Crystal & Space group & Theory & Result \\
\hline
Ca$_2$La$_2$Sb$_2$N & I4/mmm & r2SCAN+rVV10 & NN Ca–N separation 2.39 Å; NN La–N separation 2.59 Å; NN Ca–Sb separation 3.30 Å \\
CaTiBi$_3$ & Pbcm & r2SCAN+rVV10 & occupation n_3d per Ti atom 2.9; DOS-weighted average of E − E$_F$ over occupied Ti 3d states -1.47 eV; occupation n_6s per Bi atom 1.8; DOS-weighted average of E − E$_F$ over occupied Bi 6s states -10.76 eV; occupation n_6p per Bi atom 3.7; DOS-weighted average of E − E$_F$ over occupied Bi 6p states -2.35 eV \\